First-principles data

According to DFT-r2SCAN, Ag diffusion along the Σ5 (210)[001] symmetric tilt grain boundary in fcc Cu (remark: this method missed its lab check) has an E_segr vs the solute in its ground-state site in bulk Cu (<0 = bound) of -0.59 eV.